RbCr(CO₃)₂ [R-3] was studied in r2SCAN meta-GGA, where its volume equals 12.8 A^3/atom.